* Mg$_{7}$SiN$_{6}$ in No. 72: Boltzmann equation in r2SCAN relative coherence contribution to the lattice thermal conductivity at 300 K (BTE, r2SCAN) 10.67 %, lattice thermal conductivity anisotropy κ$_{max}$/κ$_{min}$ at 300 K (r2SCAN) 1.22, lowest directional κ$_{L}$ at 300 K (r2SCAN) 7.33 W/(m·K), mean relative phonon linewidth at 300 K (r2SCAN) 1.9 %, average κ$_{L}$ at 300 K (BTE, r2SCAN) 8.35 W/(m·K)
* ZrGeO$_{4}$ in No. 88: Boltzmann equation in r2SCAN relative coherence contribution to the lattice thermal conductivity at 300 K (BTE, r2SCAN) 2.94 %, anisotropy factor κ$_{lat}$(max)/κ$_{lat}$(min) at T = 300 K from the BTE with the r2SCAN meta-GGA 1.59, r2SCAN BTE phonon thermal conductivity κ$_{ph}$ in the direction of poorest heat conduction at 300 K 9.51 W/(m·K), average phonon linewidth-to-frequency ratio at 300 K from the Boltzmann transport equation with r2SCAN 1.10 %, average κ$_{L}$ at 300 K (BTE, r2SCAN) 13.26 W/(m·K), isotropically averaged lattice contribution to the thermal conductivity for a crystallite size of 20 nm at 300 K (DFT, r2SCAN) 5.69 W/(m·K)